Compound	Symmetry	Case	Method	d(Si–C) of the most stretched bond at shear strain γ = 0% [Å]	d(Si–C) of the most stretched bond at shear strain γ = 1.4% [Å]	d(Si–C) of the most stretched bond at shear strain γ = 3.5% [Å]	d(Si–C) of the most stretched bond at shear strain γ = 7% [Å]	d(Si–C) of the most stretched bond at shear strain γ = 10.5% [Å]	d(Si–C) of the most stretched bond at shear strain γ = 14% [Å]
carborundum (SiC)	P6_3mc, No. 186	B4 structure, fully relaxed (pure) shear in the (10-10)[-12-10] system	DFT-r2SCAN	1.882	1.887	1.895	1.908	1.922	1.936